Simulation summary

Na2ZrSi4O11 in C2/c by DFT-r2SCAN => calculated minimum direct energy gap 5.38 eV
SnH5C2PO3 in Cc, n-type carriers by r2SCAN with spin–orbit coupling => Seebeck coefficient S at T = 900 K and doping concentration 1e+18 cm⁻³ -666 μV/K, Seebeck coefficient S at T = 900 K and doping concentration 1e+19 cm⁻³ -468 μV/K, Seebeck coefficient S at T = 900 K and doping concentration 1e+20 cm⁻³ -270 μV/K, Seebeck coefficient S at T = 900 K and doping concentration 1e+21 cm⁻³ -81 μV/K
pseudowollastonite-type SrGeO3 in C2/c, at 300 K by DFT-r2SCAN => median mean free path of heat-carrying phonons 27 nm, median group velocity of heat-carrying phonons 2.8 km s⁻¹, median relaxation time of heat-carrying phonons 7.6 ps
CdC7H2O6·3H2O in P1, n-type carriers by HSE06 with spin–orbit coupling (remark: The electrons are so heavy that they may hop rather than move in bands, which the calculation assumes) => Seebeck coefficient S at room temperature and doping concentration 1e+18 cm⁻³ -710 μV/K, Seebeck coefficient S at room temperature and doping concentration 1e+19 cm⁻³ -512 μV/K, Seebeck coefficient S at room temperature and doping concentration 1e+20 cm⁻³ -316 μV/K, Seebeck coefficient S at room temperature and doping concentration 1e+21 cm⁻³ -139 μV/K
AgAlP2Se6 in C2, holes by r2SCAN with spin–orbit coupling => Seebeck coefficient S at T = 600 K and doping concentration 1e+18 cm⁻³ 609 μV/K, Seebeck coefficient S at T = 600 K and doping concentration 1e+19 cm⁻³ 414 μV/K, Seebeck coefficient S at T = 600 K and doping concentration 1e+20 cm⁻³ 238 μV/K, Seebeck coefficient S at T = 600 K and doping concentration 1e+21 cm⁻³ 118 μV/K
Sm2NiMnO6 in P21/c by r2SCAN+U and HSE06 => frequency of the highest polar LO mode 689 cm-1
CuAl2AsSe2 in I-4m2 by DFT-r2SCAN (remark: signs depend on the cell's orientation) => e15 coefficient 0.01 C m⁻², e31 coefficient 0.02 C m⁻²
Ba2YInTe5 in Cmc21, holes by r2SCAN with spin–orbit coupling (remark: The undoped crystal's own electrons and holes change the coefficient by 10 μV/K or more up to 10¹⁸ per cm³ at 900 K, and the second set's often at heavier doping and lower temperature too. Those values hang on the gap, and on giving electrons and holes the same relaxation time. r2SCAN usually makes a gap too narrow. HSE06 gives these bands a gap of 1.14 eV) => max. power factor/τ (T = 300 K) 4.5 ×10¹⁰ W/(m K² s), max. power factor/τ (T = 600 K) 11 ×10¹⁰ W/(m K² s), max. power factor/τ (T = 900 K) 16 ×10¹⁰ W/(m K² s)